AlB2-type ZrB2 (strained +3% in shear between [0001] and [1-100]) was studied in HSE06, where its wavenumber of the lowest-lying optical phonon at the Brillouin zone centre (negative if imaginary) equals 444.8 1/cm.
Within HSE06+D3(BJ), 1T-NbTe2 (+2.25% strain along [11-20], no Poisson relaxation) is found to have a wavenumber of the lowest-lying optical phonon at the Brillouin zone centre (negative if imaginary) of 120.3 1/cm.
Within r²SCAN, BeZnCd4Se6 (beryllium zinc cadmium selenide) (space group No. 8) (using the BeZnCd4S6 cell parameters) is found to have a wavenumber of the lowest-lying optical phonon at the Brillouin zone centre (negative if imaginary) of 21.00 1/cm, an average electronic part of the relative permittivity of 6.267 and an isotropically averaged refractive index n(λ → ∞) of 2.503.
Within GFN1-xTB (tight binding), B1 InN (under uniaxial strain of -1% in the [111] direction) is found to have a wavenumber of the lowest-lying optical phonon at the Brillouin zone centre (negative if imaginary) of 256.9 1/cm.
Within PET-OMAD-S (machine-learned potential), Zn3SnTe4 (zinc tin telluride) (space group No. 121) is found to have a wavenumber of the lowest-lying optical phonon at the Brillouin zone centre (negative if imaginary) of 29.39 1/cm.
tetragonal YC2 (space group No. 139) was studied in PET-OMAD-S (machine-learned potential), where its wavenumber of the lowest-lying optical phonon at the Brillouin zone centre (negative if imaginary) equals 313.7 1/cm.
the Ba-Sr-Au compound BaSrAu4 (space group No. 191) was studied in PBEsol, where its wavenumber of the lowest-lying optical phonon at the Brillouin zone centre (negative if imaginary) equals 32.41 1/cm.
MgHgZn2Te4 (magnesium mercury zinc telluride) (space group No. 156) was studied in PBEsol, where its wavenumber of the lowest-lying optical phonon at the Brillouin zone centre (negative if imaginary) equals 23.20 1/cm.
CuGa2AsS2 (space group I-4m2) was studied in r²SCAN, where its wavenumber of the lowest-lying optical phonon at the Brillouin zone centre (negative if imaginary) equals 72.96 1/cm.
HfPt2B2 (hafnium platinum boride) (space group No. 139) was studied in PBEsol, where its wavenumber of the lowest-lying optical phonon at the Brillouin zone centre (negative if imaginary) equals 34.87 1/cm.
Sc2SiGe (space group Amm2) (+2.25% shear strain between [010] and [001]) was studied in HSE06, where its wavenumber of the lowest-lying optical phonon at the Brillouin zone centre (negative if imaginary) equals 152.5 1/cm.
Within HSE12, Au2As (space group Fm-3m) is found to have a wavenumber of the lowest-lying optical phonon at the Brillouin zone centre (negative if imaginary) of 70.79 1/cm.
Within EAM (force field), Co2FeAl (space group Fm-3m) (+0.75% uniaxial strain along [111]) is found to have a wavenumber of the lowest-lying optical phonon at the Brillouin zone centre (negative if imaginary) of 188.7 1/cm.
CaAsN (space group No. 11) was studied in r²SCAN, where its wavenumber of the lowest-lying optical phonon at the Brillouin zone centre (negative if imaginary) equals 87.07 1/cm.
Rb3P (rubidium phosphide) (space group No. 194) was studied in PBEsol, where its wavenumber of the lowest-lying optical phonon at the Brillouin zone centre (negative if imaginary) equals 38.91 1/cm.
CrAlCl6 (chromium aluminum chloride) (space group No. 148) was studied in HSE12s, where its wavenumber of the lowest-lying optical phonon at the Brillouin zone centre (negative if imaginary) equals 123.2 1/cm.
ZrSe5 (zirconium selenide) (space group No. 63) was studied in r2SCAN+D3(BJ) (remark: doubtful), where its wavenumber of the lowest-lying optical phonon at the Brillouin zone centre (negative if imaginary) equals -49.01 1/cm.
Within PET-MAD-S 1.6 (machine-learned potential), Hg2Be2STe3 (space group No. 25) is found to have a wavenumber of the lowest-lying optical phonon at the Brillouin zone centre (negative if imaginary) of 14.88 1/cm.
Ba2CuAu (space group P63/mmc) (+0.75% uniaxial strain along [1-100]) was studied in CHGNet 0.3.0 (machine-learned potential), where its wavenumber of the lowest-lying optical phonon at the Brillouin zone centre (negative if imaginary) equals 11.30 1/cm.
the Ta-Cr compound Ta3Cr2 (space group No. 139) (using the Ta3Mo2 cell parameters) was studied in PET-OMat-S (machine-learned potential), where its wavenumber of the lowest-lying optical phonon at the Brillouin zone centre (negative if imaginary) equals 47.80 1/cm.
the Y-Pd-Cu compound Y3Pd2Cu (space group No. 123) was studied in PBEsol, where its wavenumber of the lowest-lying optical phonon at the Brillouin zone centre (negative if imaginary) equals 62.69 1/cm, its ab-plane electron-phonon resistivity at 300 K equals 16.84 uOhm cm, its c-axis resistivity due to electron-phonon scattering at 300 K equals 28.69 uOhm cm, its total EPC strength λ equals 0.365 and its average distance an electron travels between collisions at 300 K equals 6.675 nm.
Within SevenNet-0 (machine-learned potential), CrMnCoSi (chromium manganese cobalt silicide) (space group No. 216) is found to have a wavenumber of the lowest-lying optical phonon at the Brillouin zone centre (negative if imaginary) of 107.6 1/cm.
Within PBEsol, La2Rh3Ge (lanthanum rhodium germanide) (space group No. 166) ((0001) plane strained biaxially by -4.5%) is found to have a wavenumber of the lowest-lying optical phonon at the Brillouin zone centre (negative if imaginary) of 57.24 1/cm.
ZrV3C4 (zirconium vanadium carbide) (space group No. 221) was studied in PBEsol, where its wavenumber of the lowest-lying optical phonon at the Brillouin zone centre (negative if imaginary) equals 175.7 1/cm.